DFT results

tetragonal Cr$_2$V$_5$Ta (I4/mmm)
functional: AM05
remark: doubtful: it includes the strain energy of another functional's geometry
formation energy: 0.01 eV per atom

monoclinic AuAsTe (Cm)
functional: DFT-r2SCAN
computed band gap: 0.00 eV